Simulation summary

r²SCAN gives a neutral Ni-on-As antisite in NiSbAs in Pmn21 (24-atom cell) a mean outward shift of the defect site's first shell of neighbours of -0.028 Å and a largest shift of a host atom of 0.417 Å.
r²SCAN gives V_{As}× (site 3 of 3) in Ga6PAs5 in C2 (36-atom host supercell) a mean outward shift of the defect site's first shell of neighbours of -0.234 Å and a largest shift of a host atom of 0.773 Å.
r²SCAN predicts that a neutral B vacancy in BaPd4B in Pnma (24-atom cell) has a mean outward shift of the defect site's first shell of neighbours of -0.005 Å and a largest shift of a host atom of 0.136 Å.
r²SCAN predicts that V_{Si}× in Y2MgSiO6 in R-3 (40-atom host supercell) has a mean outward shift of the defect site's first shell of neighbours of 0.134 Å and a largest shift of a host atom of 0.460 Å.
r²SCAN gives v_{C}× (site 2 of 3) in V2Ti3C5 in C2/m (30-atom host supercell) a mean outward shift of the defect site's first shell of neighbours of 0.107 Å and a largest shift of a host atom of 0.148 Å.
HSE06 gives V_{Ge}× in Sr2GeTe4 in Ama2 (28-atom host supercell) a mean outward shift of the defect site's first shell of neighbours of -0.460 Å and a largest shift of a host atom of 2.870 Å.
r²SCAN predicts that V_{Ga}× (site 2 of 5) in Ga5As2Sb3 in Cm (30-atom host supercell) has a mean outward shift of the defect site's first shell of neighbours of -0.150 Å and a largest shift of a host atom of 0.424 Å.
r²SCAN gives Cu_{Ga}× in Ga2Cu5Au in I4/mmm (32-atom host supercell) a mean outward shift of the defect site's first shell of neighbours of -0.015 Å and a largest shift of a host atom of 0.038 Å.